Simulation summary

According to HSE, NbV4Pt5 [P4/mmm] has a density of states within about 0.4 eV of the Fermi level of 0.472 states/eV per atom.

According to DFT-LDA, B11 TiAg [P4/nmm] has a density of states within about 0.4 eV of the Fermi level of 0.601 states/eV per atom.

According to HSE, Hf4TiVN4 [Cm, No. 8] has a density of states within about 0.4 eV of the Fermi level of 0.330 states/eV per atom.

At the GGA-PBEsol level, Hf3Pd2Al3 [P-62m] shows a density of states within about 0.4 eV of the Fermi level of 0.578 states/eV per atom.

According to r²SCAN, La2PdZn [P21/m] has a density of states within about 0.4 eV of the Fermi level of 0.901 states/eV per atom.

According to r²SCAN, aluminum at the gallium position in PtNi5Ga2 [I4/mmm, No. 139] (substitution level 1/8) has a density of states within about 0.4 eV of the Fermi level of 0.619 states/eV per atom, a spin polarisation near the Fermi level of -52.45 %, a net spin moment of the cell of 7.877 μB and a largest spin moment on one atom of 0.468 μB.

At the HSE level, cobalt at the palladium position in L12 TiPd3 (substitution level 1/24) (remark: doubtful) shows a density of states within about 0.4 eV of the Fermi level of 0.135 states/eV per atom.

According to GGA-PBEsol, Pt substituting for Ni (site 3 of 5) in Mn2Fe3Ni7 [F222] (14.3% Pt) has a density of states within about 0.4 eV of the Fermi level of 1.127 states/eV per atom, a spin polarisation near the Fermi level of -17.28 %, a net spin moment of the cell of 18.23 μB and a largest spin moment on one atom of 2.985 μB.

At the MGGAC level, neutral interstitial oxygen in ScPd14Ag [P4/mmm, No. 123] (32-atom supercell) shows a density of states within about 0.4 eV of the Fermi level of 1.043 states/eV per atom.

According to r²SCAN, a neutral Au vacancy (14-fold site) in SrAu10Zn2 [P-1] (26-atom cell) has a density of states within about 0.4 eV of the Fermi level of 0.270 states/eV per atom.

At the r²SCAN level, CdIrRhAl [F-43m, No. 216] (remark: doubtful) shows a density of states within about 0.4 eV of the Fermi level of 0.339 states/eV per atom.

At the r²SCAN level, cadmium at the zinc position in K2NaZnF6 [I4/m, No. 87] (substitution level 1/4) shows a density of states within about 0.4 eV of the Fermi level of 0.536 states/eV per atom.